First-principles data

Within r2SCAN+U, MgMn₂O₁₂Sb₄ (P1, No. 1) is found to have a closest Sb–O contact distance of 1.91 Å, a closest Mg–O contact distance of 2.06 Å and a closest Mn–O contact distance of 2.06 Å.

Within r²SCAN, AuZnZr₂ (Amm2, No. 38) is found to have a closest Au–Zn contact distance of 2.65 Å and a closest Zr–Zn contact distance of 2.83 Å.

Al₆WZr (P4/mmm, No. 123) was studied in r²SCAN, where its NN Al–Al separation equals 2.73 Å, its closest W–Al contact distance equals 2.73 Å and its closest Zr–Al contact distance equals 2.73 Å.

Within r²SCAN, V10Ge3Si3 (Fmm2) is found to have a NN V–V separation of 2.37 Å, a NN Ge–Ge separation of 2.39 Å, a closest V–Si contact distance of 2.47 Å and a closest V–Ge contact distance of 2.52 Å.

Na2BeSiS4 (I-4) was studied in r²SCAN, where its closest Be–S contact distance equals 2.12 Å, its closest Si–S contact distance equals 2.13 Å and its closest Na–S contact distance equals 2.75 Å.

La₄O₄Se₅Ti₂ (Cmc2₁, No. 36) was studied in r²SCAN, where its closest Ti–O contact distance equals 1.88 Å, its closest La–O contact distance equals 2.29 Å, its closest Ti–Se contact distance equals 2.57 Å and its closest La–Se contact distance equals 3.06 Å.

CdCoO₄Sn (Imma, No. 74) was studied in r2SCAN+U, where its closest Sn–O contact distance equals 2.04 Å, its closest Co–O contact distance equals 2.10 Å and its closest Cd–O contact distance equals 2.16 Å.

La₂Rh₄SbSn₃ (P4̄m2, No. 115) was studied in r²SCAN, where its closest Rh–Sn contact distance equals 2.61 Å, its closest Rh–Sb contact distance equals 2.63 Å and its closest La–Sn contact distance equals 3.47 Å.

Within r²SCAN, MgCrAu14 (P4/mmm) is found to have a NN Au–Au separation of 2.88 Å, a closest Cr–Au contact distance of 2.88 Å and a closest Mg–Au contact distance of 2.88 Å.

AgF₈Hg₂Y (I422, No. 97) was studied in r²SCAN, where its closest Y–F contact distance equals 2.29 Å, its closest Hg–F contact distance equals 2.30 Å and its closest Ag–F contact distance equals 2.51 Å.

Within r²SCAN, Pt₂Si₂Sr (P4/nmm, No. 129) is found to have a closest Pt–Si contact distance of 2.47 Å and a closest Sr–Si contact distance of 3.25 Å.

MgAg12In6 (R-3) was studied in r²SCAN, where its closest Mg–Ag contact distance equals 2.76 Å and its closest Ag–In contact distance equals 2.86 Å.

AcBr₆Cs₂In (P2₁/c, No. 14) was studied in r2SCAN+rVV10, where its closest Ac–Br contact distance equals 3.02 Å, its closest In–Br contact distance equals 3.19 Å and its closest Cs–Br contact distance equals 3.61 Å.

Within r²SCAN, CdO₉Pu₂Rb₃ (Cm, No. 8) is found to have a closest Pu–O contact distance of 1.92 Å, a closest Cd–O contact distance of 2.22 Å and a closest Rb–O contact distance of 2.94 Å.

Within r2SCAN+rVV10, BiCe₂Rb₃Te₆ (C2/m, No. 12) is found to have a closest Bi–Te contact distance of 3.17 Å, a closest Ce–Te contact distance of 3.21 Å and a closest Rb–Te contact distance of 3.63 Å.

epsilon-Cu3Sb (Pmmn) was studied in r²SCAN, where its NN Cu–Cu separation equals 2.57 Å and its closest Cu–Sb contact distance equals 2.72 Å.